Calculated properties

| Crystal | Case | Theory | Remark | CQ(¹⁴N) [MHz] | Quadrupole asymmetry parameter |
|---|---|---|---|---|---|
| AlN (aluminum nitride) | Pt dopant on an Al site, charge -2, spin 1/2, about C1 symmetry, nucleus: N with 4 Al at 1.88 to 1.91 Å, 3.21 Å from the atom with the most spin | hybrid DFT (HSE06) | the sign means little, as η is near 1 | 0.15 | 0.91 |